Simulation summary

Zr3In2Zn (P4/mmm); r²SCAN; ρ$_{calc}$ 7.595 g/cm^3; average nearest-neighbor distance ⟨d$_{NN}$⟩ 3.010 Å; a-axis length 3.119 Å; unit cell dimension c 12.78 Å; mean bond length between the Zn site and its 12 nearest neighbours 2.973 Å
MoV$_{2}$ (I4/mmm, no. 139); r²SCAN; ρ$_{calc}$ 7.851 g/cm^3; average nearest-neighbor distance ⟨d$_{NN}$⟩ 2.623 Å; a-axis length 3.035 Å; unit cell dimension c 9.086 Å; mean bond length between the V site and its 14 nearest neighbours 2.801 Å
ordered MgSn$_{0.5}$Si$_{0.5}$O$_{3}$ (C2/m, no. 12); GGA-PBEsol; ρ$_{calc}$ 5.074 g/cm^3; average nearest-neighbor distance ⟨d$_{NN}$⟩ 1.930 Å; a-axis length 9.457 Å; b 2.855 Å; unit cell dimension c 7.086 Å; interaxial angle β in the conventional cell 94.46 deg
Ag$_{2}$Sr$_{2}$AsPO$_{8}$ (Amm2, no. 38); HSE; ρ$_{calc}$ 5.012 g/cm^3; average nearest-neighbor distance ⟨d$_{NN}$⟩ 1.844 Å; a-axis length 7.207 Å; b 6.004 Å; unit cell dimension c 9.568 Å; As–neighbour distance averaged over the 4 closest atoms 1.687 Å